We ran HSE06 ΔSCF on r²SCAN+rVV10 geometries on an O atom (in Cl2H2O2W; bonded to H and W; accepting an H bond from O; one of 2 alike) of the adsorbed product of the step O-WCl3(OH)* + H2O → O-WCl2(OH)2* + HCl (earlier: WCl5 binds at O-H and loses Cl as HCl, then H2O replaces the grafted group's Cl with OH, releasing HCl) on α-cristobalite SiO<sub>2</sub>(101) with 4.9 Q³ silanols/nm² (coverage 0.61 per nm²) (remark: its lab check passed, but had no case like this; the product may have lower forms) and found that its E<sub>B</sub>(O 1s) (adsorbate-free surface E<sub>vac</sub> = 0, calibrated to one experimental line) is 537.88 eV and its XPS chemical shift of O 1s from the substrate component is -0.08 eV. When the Ga–N complex (Ga<sub>Zr</sub>–N<sub>O</sub>) in monoclinic ZrO<sub>2</sub> [P2<sub>1</sub>/c, no. 14] (in its lowest form at each charge) is calculated with hybrid DFT (HSE06) (remark: the supercell may bias an open shell's anisotropy; not checked against measurements), the Fermi level above E<sub>V</sub> at which the stable charge state changes between +3 and +2, for a hydrostatic volume change of -1.5% is 1.439 eV, the Fermi level above E<sub>V</sub> at which the stable charge state changes between +3 and +2, for a hydrostatic volume change of +1.5% is 1.577 eV, the defect level E(+3/+2) − E<sub>v</sub>, (001) biaxial strain of -2% is 1.579 eV, the defect level E(+3/+2) − E<sub>v</sub>, (001) biaxial strain of +2% is 1.499 eV, the (+3/+2) charge transition level above the VBM at -1% strain under uniaxial stress along [100] is 1.541 eV and the (+3/+2) charge transition level above the VBM at +1% strain under uniaxial stress along [100] is 1.462 eV. We ran DFT-PBEsol on Ti_3 on clean Ge(100)-p(2×2) with buckled dimers (lowest form found, including any reaction with the surface) (remark: the same calculation in r2SCAN+rVV10 missed its lab check; an atom lies within the surface; includes the cost of raising sunken adatoms to the surface; it reacts with the surface, and a lower structure may well be missing) and found that its energy per atom to break the cluster up completely into isolated adatoms on the surface is -0.31 eV. When gaseous Al(SiCl3)Cl2 (name: dichloro(trichlorosilyl)aluminium) is calculated with G0W0@ωB97X-D3(BJ)//ωB97X-D3(BJ), the electron binding energy of occupied level 1, numbered downward from the highest with degenerate levels taken together is 10.7 eV. We ran DFT (r2SCAN) on the Ag interstitial (Ag<sub>i</sub>) in MgZnO<sub>2</sub> [Pmc2<sub>1</sub>, no. 26] (an ordered alloy) and found that its minimum Ag–O interatomic distance in charge state +2 is 2.00 Å and its minimum Ag–O interatomic distance in charge state +1 is 2.15 Å. When Si(CH<sub>3</sub>)(OH)<sub>2</sub>–OSiH<sub>3</sub> + H<sub>3</sub>PO<sub>4</sub> (aqueous Si–O cleavage, low-k organosilicate cluster model) (2 further explicit waters, etchant at 1 mol/L, associative path) is calculated with LC-ωPBE-D3(BJ)/SMD//B3LYP-D4 (remark: this method missed its lab check; the change with temperature is unreliable), the log10(k<sub>Eyring</sub>/s⁻¹) per bond at 80 °C with 1 mol/L etchant is 0.4 and the log10(k<sub>Eyring</sub>/s⁻¹) per bond at 160 °C with 1 mol/L etchant is 1.0. When a perfect crystal of fcc Ir (pulled normal to (112) at 0 K with the lateral lattice held and no shear, in its smallest cell, which allows no slip, tension positive) is calculated with DFT-PBEsol, the normal stress at 0% elongation is -0.2 GPa, the normal stress at 3% elongation is 19.0 GPa, the normal stress at 6% elongation is 33.2 GPa, the normal stress at 9% elongation is 43.1 GPa, the normal stress at 12% elongation is 49.2 GPa and the normal stress at 15% elongation is 52.2 GPa. When the reaction W(CO)6 → W(CO)5* + CO (neutral ligand's displacement) on hydroxylated m-HfO<sub>2</sub>(-111) with 2.3 terminal and 2.3 bridging OH groups per nm² (1.31 nm² cell) is calculated with r²SCAN+rVV10 (remark: not checked against measurements), the reaction energy ΔE, separated reactants → separated products is -0.04 eV, the energy of the adsorbed products relative to the separated reactants, before desorption is -0.50 eV and the E<sub>des</sub> (product) is 0.46 eV. We ran DFT (r2SCAN) on sphalerite-structure AlN:(B,Gd) with 16.7 at.% B and 16.7 at.% Gd relative to all cations (stress-free, one quasi-random Al32B8Gd8N48 cell) (remark: not checked against measurements) and found that its cell parameter a is 4.440 Å. When an H atom (neighbours Zn at 1.63 Å (which has 3 O), Zn at 1.87 Å (3 O); nearest O at 2.49 and 2.70 Å) at an O vacancy holding one H (charge -1; as H on metal; the missing O was bonded to 1 Ga and 2 Zn; nearest metals Ga at 1.5 Å, Zn at 1.5 Å, Zn at 1.9 Å, Zn at 3.1 Å and Zn at 3.2 Å) in amorphous gallium-zinc oxide (1:5 Ga:Zn) is calculated with HSE06 on r²SCAN geometries (remark: such values missed their lab check, which had only other elements; a learned potential made the glass; it may ionize in a larger cell; metals trap two of the electrons, and in HSE06 such forms are almost never as stable as charge +1), the ²H quadrupole coupling constant C_Q is 0.047 MHz and the quadrupolar asymmetry is 0.58. When phosphorus trapped by the cobalt vacancy in CoSi<sub>2</sub> [Fm-3m, no. 225] (P next to 8 Si) is calculated with PBEsol on rescaled r²SCAN geometries (remark: not checked against measurements), the E<sub>b</sub> of interstitial P to the vacancy (no ZPE, E<sub>b</sub> > 0 for attraction) is 1.66 eV and the energy released when the vacancy captures an interstitial P atom (positive if exothermic, with r²SCAN zero-point correction) is 1.67 eV. When Ar trapped at a vacancy of Ta in TaC [Fm-3m] (Ar next to 6 C and 12 Ta) is calculated with DFT (r2SCAN), the lowest of the three local vibrational mode energies of Ar (host atoms fixed) is 39 meV, the ħω_2 of Ar in the frozen host (ω<sub>1</sub> ≤ ω<sub>2</sub> ≤ ω<sub>3</sub>) is 39 meV and the highest vibrational mode energy ħω of Ar (host atoms fixed) is 39 meV. We ran rev-vdW-DF2 on TiCpCl3 adsorbed on Al-terminated γ-TiAl(110) precovered with 3.7 CH3CH(CH2)CH3 per nm² (1.37 nm² cell) (remark: the surface itself rearranges; may include a further rebuilding of the surface) and found that its d<sub>max</sub>(Ti-C) within the adsorbate is 2.37 Å, its C–C bond length in the adsorbate is 1.42 Å and its Ti-Cl bond length of the adsorbed species is 2.24 Å. We ran DFT (r2SCAN) on O diffusing along the Ir(111)/TiN(111) CSL interface (Ti termination) (matched at 16:13 surface cells, rotated by 13.9°, TiN strained by 0.8% and 0.8%) (remark: this method missed its lab check; an idealized interface; metastable, as the host can rebuild around the defect) and found that its E<sub>seg</sub> relative to the most stable bulk Ir site (negative = bound) is -3.21 eV. When the O-decorated N vacancy close to the interface of Si<sub>2</sub>N<sub>2</sub>O on Si(001) (0.2 Å into the Si from interface 1) is calculated with HISS (remark: one site in one model; the defect moves or rebonds away from this site; not checked against measurements), the passivation reaction energy referenced to molecular O<sub>2</sub> (E<sub>F</sub> at Si mid-gap, negative = exothermic) is -5.48 eV and the passivation reaction energy (negative if exothermic) from H<sub>2</sub>O, releasing H<sub>2</sub>, Fermi level at mid-gap of Si is -2.72 eV. When an O atom (bonded to 2 In and 2 Zn; 3.43 Å from the defect) at interstitial H (charge -1; as H on metal; nearest metals Zn at 1.7 Å, Zn at 1.7 Å, Zn at 2.1 Å, In at 3.4 Å and Zn at 3.5 Å) in amorphous indium-zinc oxide (1:1 In:Zn) is calculated with DFT (r2SCAN) (remark: such values missed their lab check; a learned potential made the glass; usually not the lowest form at this charge; includes a lasting rearrangement of the glass), the ¹⁷O NMR quadrupolar coupling parameter C_Q is -2.56 MHz and the quadrupolar asymmetry is 0.47. When a Cl atom (in Cl4Mo; bonded to Mo, and to 3 Nb of the surface; one of 4 alike) of the adsorbed product of the step MoCl5 → MoCl4* + Cl* on pristine Nb(110) (coverage 0.81 per nm²) is calculated with PBEsol ΔSCF on r²SCAN+rVV10 geometries (remark: its lab check passed, but had no case like this; the product may have lower forms), the BE(Cl 2p3/2) relative to the Fermi edge with single-line experimental calibration is 200.03 eV. We ran r²SCAN-D4/SMD//B3LYP-D4 on the SiF<sub>3</sub>-NHSi(NH<sub>2</sub>)<sub>3</sub> + HF reaction in water (Si–N bond breaking, silicon nitride cluster model) (3 further explicit waters, etchant at 1 mol/L, associative path) (remark: this method missed its lab check) and found that its relative Gibbs energy of the pre-reactive complex (25 °C, separated reactants as zero) is -2.4 kJ/mol, its relative Gibbs energy of TS1 (Si-F formation, 25 °C, separated reactants taken as zero) is 6.0 kJ/mol, its G<sub>rel</sub> of the 1st intermediate (adduct, T = 25 °C, referenced to separated reactants) is -54.2 kJ/mol, its ΔG of TS2 vs. separated reactants (Si–O formation, 25 °C) is -23.1 kJ/mol, its free energy of intermediate 2 (an adduct) with respect to the isolated reactants at 25 °C is -32.2 kJ/mol and its ΔG(separated reactants → TS3) at 25 °C with 2 H transfers in TS3 is -19.4 kJ/mol. When the Li–vacancy complex (Li<sub>Al</sub>–V<sub>N</sub>) in AlN (charge +2, spin 1/2, about Cs symmetry, nucleus: Al with 4 N at 1.89 to 1.90 Å, 2.87 Å from the atom with the most spin) is calculated with hybrid DFT (HSE06), the ²⁷Al quadrupolar coupling constant is 1.26 MHz, the η<sub>EFG</sub> is 0.79, the Voronoi spin population of the atom is -0.004 electrons, the s-projected spin magnetization within the atom's PAW sphere is 0.001 electrons, the p-projected spin magnetization within the atom's PAW sphere is -0.002 electrons and the d-orbital spin population in the atom's PAW sphere is -0.001 electrons. When Ge migration by the interstitial mechanism in zinc-blende ZnS [F-43m] (path: the lowest for long-range travel, charge 0) is calculated with DD-r²SCAN (remark: not checked against measurements), the activation energy for migration is 0.57 eV. When the reaction MoF6* + SiI3* → MoF5* + SiFI3* on Si-terminated hexagonal MoSi2(10-11) is calculated with rev-vdW-DF2 (remark: this method puts whole depositions too far uphill; the surface itself rearranges; an adsorbate has partly split), the energy of reaction with all species adsorbed separately is 0.06 eV. When a surface Ta atom (bonded to 10 Ta, and to Si of the adsorbate; level with the adsorbate-free surface's top heavy atom) beside the adsorbed product of the step SiH2Cl* → SiH2* + Cl* (earlier: SiH2Cl2 dissociates at its bond to Cl) on pristine Ta(110) (coverage 0.81 per nm²) is calculated with r²SCAN ΔSCF on r²SCAN+rVV10 geometries (remark: its lab check passed, but had no case like this; the product may have lower forms), the BE(Ta 4f7/2) relative to the Fermi edge with single-line experimental calibration is 21.79 eV, the XPS chemical shift of Ta 4f7/2 from the substrate component is 0.22 eV, the Ta 4f7/2 CLS in the initial-state approximation, relative to the substrate peak is 0.26 eV and the ΔBE_final(Ta 4f7/2) vs. substrate peak is -0.04 eV. We ran ωB97X-D3(BJ) on the homogeneous gas reaction RuCl2(CO)3 + CH3 → RuCl(CO)3 + CH3Cl (abstraction route) and found that its length of the reacting Ru–Cl bond in the first reactant is 2.31 Å, its Mayer bond order of the first reactant's reacting ruthenium–chlorine bond is 0.95 and its Hirshfeld charge of Ru in the first reactant is 0.39 e. When the aqueous conversion of [CeCl2(OH)(H2O)4]⁺ (pentagonal bipyramidal, singlet) to [CeCl2(OH)(H2O)5]⁺ (dodecahedral, singlet) (balanced by liquid water) is calculated with r²SCAN-D4/SMD//B3LYP-D4 with no outer waters (remark: not checked against measurements), the standard Gibbs energy change (ΔG°, 25 °C) is 5.3 kJ/mol. We ran HISS on Mg on Ga's site with added H near the interface of amorphous Al2O3 on β-Ga2O3(-201) (2.2 Å into the β-Ga2O3 from interface 1) (remark: one site in one model; its depth differs with its charge; not checked against measurements) and found that its binding energy with respect to atomic H (positive = exothermic binding), q = 0 → 0 is 5.15 eV, its binding energy (positive if bound) relative to a free H atom (Fermi level at the VBM of β-Ga2O3) is 5.15 eV, its binding energy (positive if bound) relative to a free H atom (Fermi level at mid-gap of β-Ga2O3) is 4.00 eV and its binding energy (positive if bound) relative to a free H atom (Fermi level at the CBM of β-Ga2O3) is 1.32 eV. We ran HSE06 (relaxed in HSE06) on interstitial H in amorphous In-Hf oxide (In:Hf = 5:1) (155-atom sample no. 1, Fermi level at the conduction band minimum, against ½H2) (remark: a learned potential made the glass; the activation energy is too high, to judge by measurements on In-Ga-Zn oxides) and found that its formation energy of the most stable site plus percolation barrier for migration, charge +1 is 0.34 eV. When W on Zn's site in MgZnSe2 [P-4m2] (an ordered alloy) is calculated with hybrid DFT (HSE06), the emission bandwidth at 300 K for electron capture by a center of charge +2 is 0.37 eV. When a Ga atom (neighbours O at 1.80, 1.82, 1.83 and 1.85 Å; nearest metal Ga at 3.00 Å; 4.55 Å from the defect) at an O vacancy holding one H (charge 0; as H on metal; the missing O was bonded to 3 Ga; nearest metals Ga at 1.6 Å, Ga at 1.8 Å, Ga at 2.3 Å, Ga at 3.3 Å and Ga at 3.7 Å) in non-crystalline Ga<sub>2</sub>O<sub>3</sub> is calculated with LAK on r²SCAN geometries (remark: not checked against measurements; a learned potential made the glass; the isotropic part lacks core polarization; this form is never the stable one in HSE06), the isotropic hyperfine parameter for ⁶⁹Ga is 100 MHz, the gallium-69 principal hyperfine value of least magnitude is 96.0 MHz, the gallium-69 principal hyperfine parameter A of intermediate magnitude is 97.0 MHz and the largest-magnitude ⁶⁹Ga A-tensor principal component is 108 MHz. We ran DFT (r2SCAN) on solute Cd atoms in MoP [P-6m2, no. 187] (rich limits set by the pure elements or spontaneous vacancies, ignoring other compounds) (remark: this method missed its lab check; this route is in doubt) and found that its Q (V_Mo mechanism, equilibrium, Mo-rich, from the most stable site) is 6.95 eV and its equilibrium E<sub>a</sub> for Mo-vacancy-assisted diffusion from the ground-state site, P-rich is 4.46 eV. We ran DFT (r2SCAN) on an O atom (neighbours Zn at 1.96 Å (which has 4 O), Zn at 1.98 Å (4 O), Zn at 2.03 Å (4 O), In at 2.20 Å (5 O); 2.44 Å from the defect) at an O vacancy (charge 0; the missing O was bonded to 2 In and 2 Zn; nearest metals In at 1.6 Å, In at 1.9 Å, Zn at 2.3 Å, Zn at 2.7 Å and Zn at 2.9 Å) in a-InGaZnO (In:Ga:Zn = 5:1:6) (remark: not checked against measurements; a learned potential made the glass; with the core hole its sign may differ) and found that its ΔE<sub>B</sub>(O 1s, initial state) with respect to the pristine-film O average is 0.73 eV and its initial-state ΔBE(O 1s) vs. the same atom without the defect is 0.30 eV. When Cu on Zn's site next to Ga on Zn's site in wurtzite ZnO [P63mc] (charge +1, spin 1/2, about C1 symmetry, nucleus: Ga with 4 O at 1.84 to 1.87 Å, part of the defect, 3.37 Å from the atom with the most spin) is calculated with PBEsol on HSE06 geometries (remark: rough, as it's sensitive to the k-mesh; the isotropic part lacks core polarization), the ⁶⁹Ga isotropic hyperfine coupling is -5.60 MHz and the axial hyperfine coupling constant b of ⁶⁹Ga (with A∥ = a + 2b) is 0.36 MHz. When Si<sub>3</sub>H<sub>8</sub>* → SiH<sub>3</sub>SiH<sub>2</sub>SiH<sub>2</sub>* + H* over Si-terminated NiSi<sub>2</sub>(111) in the presence of 7.8 CO per nm² (1.15 nm² cell) is calculated with r²SCAN+rVV10//rev-vdW-DF2 (remark: the same calculation in rev-vdW-DF2 missed its lab check on clean surfaces' barriers; the layer has a lower arrangement that the search missed; the surface itself rearranges; counts from the reactant's rearranged layer; the top may be too high, as its layer is in a higher form than the reactant's; the layer is metastable; any barrier to entering the layer is left out), the transition-state energy referenced to the vapour-phase reactant is 0.16 eV.